With optB88-vdW on rev-vdW-DF2 geometries, we obtain for an ordered monolayer of the phosphonic acid C11H25O3P (R-PO(OH)2 → RPO3H* + H*, R = undecyl, H* on a surface anion) on adsorbate-free rutile-type SnO2(110) (1-molecule cell, 2.33 molecules/nm²) (remark: not checked against measurements; sensitive to the slab's thickness; protons moved, so the layer isn't quite the equation's product) a reaction energy per molecule relative to the uncoated surface and gas-phase molecules (negative = favorable) of -4.91 eV. Calculations on gaseous Pt(CH3O)F5 with ωB97M-V//ωB97X-D3(BJ) (remark: a species has a lower, rearranged form) yield a 2S+1 (ground state) of 3. With r²SCAN, we obtain for an O atom (bonded to 2 In and 1 Zn at 1.82 to 2.10 Å) in amorphous In-Ga-Zn oxide (In:Ga:Zn = 5:1:6) (defect-free, quenched sample 5) (remark: such values missed their lab check; a learned potential made the glass) an electric quadrupole coupling constant C_Q of the O-17 nucleus of 4.00 MHz and an electric-field-gradient (EFG) asymmetry η of 0.79. With harmonic transition-state theory on r2SCAN+rVV10//rev-vdW-DF2, we obtain for the reaction chd* → cyclo[CH2CHCHCHCHCH]* + H* on Ir(111) precovered with 3.1 acac per nm² (1.61 nm² cell, acac: acetylacetonate, chd: 1,3-cyclohexadiene) (remark: the same calculation in rev-vdW-DF2 missed its lab check on clean surfaces' barriers; the layer has a lower arrangement that the search missed; the layer rearranges into a higher form than its reference, and a lower one may exist; the search may have missed a lower arrangement of the layer; may be too fast, as any rise to the separated fragments isn't counted) a base-10 logarithm of the forward reaction rate constant in s⁻¹ at 200 °C of 5.0, a base-10 logarithm of the forward reaction rate constant in s⁻¹ at 300 °C of 5.8, a base-10 logarithm of the forward reaction rate constant in s⁻¹ at 400 °C of 6.3 and a log10 γ (reaction probability per gas-phase collision with the surface, no blocking by the layer, 300 °C) of -6.2.